Calculated properties

| crystal | symmetry | system | functional | remark | result |
|---|---|---|---|---|---|
| Hg2Cd2SeSTe2 | Pmm2 | -1% biaxial strain in the (001) plane | Stillinger-Weber (force field) | - | cell volume per atom 29.6 A^3/atom |
| trigonal Mn<sub>3</sub>Co<sub>6</sub>Zn<sub>2</sub>Sb | P-3m1, no. 164 | - | DFT-PBE | doubtful: the average over energy may be far from the value at the Fermi level itself, and can even change the other way | spin polarization near the Fermi level 40.41 % |